We ran RPBE//r2SCAN+rVV10 on the reaction C3H8N* + H2 → NMe3 + H* at a full inhibitor layer of trimethylamine (bound by NMe3 → C3H8N* + ½ H2; 3.3 per nm²) on bare Mo(110) slab (1.54 nm² surface unit cell) (remark: r2SCAN+rVV10 missed its lab check on layers' densities and losses) and found that its reaction energy from the separated reactants to the adsorbed products is -0.60 eV, its overall energy change of reaction from isolated reactants to isolated products is -1.22 eV and its by-product desorption energy is -0.62 eV.

We ran r2SCAN+rVV10 on the reaction Co(C5H5)* + H2 → CoH(C5H5)* + H* (with that H on an atom that held the fragment) on Cu2O(100) with 5.6 bridging OH per nm² (a model of copper's native oxide), carrying the product of O-H* + CoCp2 → O-Co(C5H5)* + CpH (1.43 nm² surface unit cell) (remark: not checked against measurements; the precursor's own reaction is doubtful) and found that its ΔE, separated reactants → adsorbed products, annealed surface is -0.63 eV.

We ran rev-vdW-DF2//r2SCAN+rVV10 on the reaction O-H* + Cu(hfac)2 → O-Cu(hfac)* + Hhfac (Cu(hfac)2 = bis(hexafluoroacetylacetonato)copper) on amorphous SiO2 with 4.1 OH per nm² (2.90 nm² cell) (remark: not checked against measurements; one patch of a glass that a learned potential made; the slab has a lower form) and found that its reaction energy from the separated reactants to the adsorbed products is -0.17 eV, its overall energy change of reaction from isolated reactants to isolated products is 0.22 eV and its by-product desorption energy is 0.39 eV.

When the reaction RuO4 → RuO3* + O* at a full inhibitor layer of benzaldehyde (bound by benzaldehyde → benzaldehyde*; 2.2 per nm²), less one molecule per cell, on bare TiN(100) (1.78 nm² cell) is calculated with rev-vdW-DF2//r2SCAN+rVV10 (remark: not checked against measurements; its electronic state is in doubt; other bonds change too), the reaction energy from the separated reactants to the adsorbed products is -7.20 eV.

When the reaction Mo(CO)6 → MoC5O5* + CO* on unpassivated (010)-oriented NiSi (Pnma axes, with b the smallest lattice constant) (1.13 nm² surface unit cell) is calculated with RPBE//r2SCAN+rVV10 (remark: not checked against measurements; the slab has a lower form), the reaction energy from the separated reactants to the adsorbed products is -0.08 eV.

We ran r2SCAN+rVV10 on the reaction Ru(tmm)(CO)3 → Ru(tmm)(CO)2* + CO* (Ru(tmm)(CO)3 = tricarbonyl(trimethylenemethane)ruthenium) on bare NiAl(110) (0.92 nm² cell) (remark: not checked against measurements) and found that its ΔE, separated reactants → adsorbed products, annealed surface is -2.06 eV.

We ran r2SCAN+rVV10 on the reaction [C5H14NSi]* + TiBr4 → Br* + [C5H14NSi]TiBr3* at a full inhibitor layer of (dimethylamino)trimethylsilane (bound by SiMe3(NMe2) → SiC5H14N* + ½ H2; 1.9 per nm²) on bare Ru(0001) (1.57 nm² cell) (remark: not checked against measurements) and found that its reaction energy from the separated reactants to the adsorbed products is -1.12 eV.

When the reaction [C7H8N]* + HfCl4 → Cl* + [C7H8N]HfCl3 at a full inhibitor layer of p-toluidine (bound by toluidine + OH* → C7H8N* + H2O; 4.2 per nm²) on amorphous HfO$_2$ with 6.7 OH/nm² (1.19 nm² surface unit cell) is calculated with rev-vdW-DF2//r2SCAN+rVV10 (remark: not checked against measurements; one patch of a glass that a learned potential made), the reaction energy from the separated reactants to the adsorbed products is -0.05 eV and the overall energy change of reaction from isolated reactants to isolated products is 0.54 eV.

We ran rev-vdW-DF2//r2SCAN+rVV10 on the reaction Ru(tmm)(CO)3 → Ru(tmm)(CO)2* + CO (Ru(tmm)(CO)3 = tricarbonyl(trimethylenemethane)ruthenium) at a full inhibitor layer of bis(dimethylamino)dimethylsilane (bound by SiMe2(NMe2)2 + H* → SiC4H12N* + C2H7N; 2.0 per nm²) on a-MoO$_3$ with 4.1 OH/nm² (Mo native oxide model) (1.46 nm² surface unit cell) (remark: not checked against measurements; one patch of a glass that a learned potential made) and found that its reaction energy from the separated reactants to the adsorbed products is 1.27 eV and its overall energy change of reaction from isolated reactants to isolated products is 1.32 eV.

We ran rev-vdW-DF2//r2SCAN+rVV10 on the reaction [C6H5N]H* + SiH3(NSi2H6) → [C6H5N]SiH3* + disilazane at a full inhibitor layer of aniline (bound by aniline → C6H6N* + ½ H2; 2.7 per nm²) on bare W(110) (1.48 nm² cell) (remark: not checked against measurements; other bonds change too) and found that its reaction energy from the separated reactants to the adsorbed products is -1.30 eV and its overall energy change of reaction from isolated reactants to isolated products is -0.72 eV.

We ran rev-vdW-DF2//r2SCAN+rVV10 on the reaction Ru(cymene)(chd·H)* + H2 → RuH(cymene)* + chd·H2 on a-TiO$_2$ (4.1 OH nm⁻²) bearing O-Ru(cymene)(chd·H)* from O-H* + Ru(cymene)(chd) → O-Ru(cymene)(chd·H)* (1.46 nm² surface unit cell) (remark: not checked against measurements; one patch of a glass that a learned potential made) and found that its reaction energy from the separated reactants to the adsorbed products is 0.40 eV, its overall energy change of reaction from isolated reactants to isolated products is 1.20 eV, its energy of the separated products relative to the separated reactants, with surface annealing is 1.10 eV and its by-product desorption energy is 0.79 eV.

When the reaction C3H9Si* + H2O → C3H10OSi + H* at a full inhibitor layer of (dimethylamino)trimethylsilane (bound by SiMe3(NMe2) + H* → SiC3H9* + C2H7N; 2.5 per nm²) on disordered RuO2 layer on Ru(0001), with 3.8 OH per nm² (a model of ruthenium's native oxide) (1.57 nm² cell) is calculated with rev-vdW-DF2//r2SCAN+rVV10 (remark: r2SCAN+rVV10 missed its lab check on layers' densities and losses; its electronic state is in doubt; one patch of a glass that a learned potential made), the reaction energy from the separated reactants to the adsorbed products is -0.08 eV, the overall energy change of reaction from isolated reactants to isolated products is 0.57 eV and the by-product desorption energy is 0.66 eV.

We ran ωB97M-V//r2SCAN+rVV10 on the reaction N-H* + Ru(EtCp)2 → N-Ru(EtCp)* + EtCpH (Ru(EtCp)2 = bis(ethylcyclopentadienyl)ruthenium) on amorphous Si$_3$N$_4$ with 4.3 × 10¹⁴ F/cm² and 4.3 × 10¹⁴ NH/cm² (1.16 nm² surface unit cell) (remark: not checked against measurements; its edge-sharing tetrahedra may be unusually reactive; one patch of a glass that a learned potential made; the slab has a lower form) and found that its reaction energy from the separated reactants to the adsorbed products is 0.75 eV, its overall energy change of reaction from isolated reactants to isolated products is 2.48 eV and its by-product desorption energy is 1.73 eV.

We ran optB88-vdW//r2SCAN+rVV10 on the reaction Hf(NMe2)4 → C8H23HfN4* + H* (by C-H scission; Hf(NMe2)4 = tetrakis(dimethylamido)hafnium) at a full inhibitor layer of aniline (bound by aniline → aniline*; 1.3 per nm²) on bare Ir(111) slab (1.59 nm² surface unit cell) (remark: not checked against measurements) and found that its reaction energy from the separated reactants to the adsorbed products is -1.40 eV.

When the reaction [C4H10O3P]* + Ru(tmm)(CO)3 → [C4H10O3P]Ru(tmm)(CO)2* + CO (Ru(tmm)(CO)3 = tricarbonyl(trimethylenemethane)ruthenium) at a full inhibitor layer of butylphosphonic acid (bound by BuPO3H2 → PC4H10O3* + ½ H2; 5.4 per nm²), less one molecule per cell, on bare Co(0001) slab (1.47 nm² surface unit cell) is calculated with r2SCAN+rVV10 (remark: not checked against measurements; a spectator ligand has slipped on or left its metal; other bonds change too), the reaction energy from the separated reactants to the adsorbed products is 0.88 eV.

We ran ωB97M-V//r2SCAN+rVV10 on the reaction O-H* + MoF6 → O-MoF5* + HF (with that O pulled off the surface in the product's settled form) on amorphous InGaZnO4 with 6.9 OH per nm² (1.16 nm² cell) (remark: not checked against measurements; one patch of a glass that a learned potential made; the slab has a lower form) and found that its energy of the separated products relative to the separated reactants, with surface annealing is -1.18 eV.